ordered In0.5Ga0.5N (space group P-4m2) | LDA | bulk elastic modulus: 161 GPa
marcasite-type osmium diphosphide | PET-MAD-S 1.6+D3(BJ) (machine-learned potential) | bulk elastic modulus: 179 GPa
HfVO4 (space group Pmn2_1) | CHGNet 0.3.0 (machine-learned potential) | bulk elastic modulus: 141 GPa
LuInSn (space group Imma) | PET-OMAD-S (machine-learned potential) | bulk elastic modulus: 66 GPa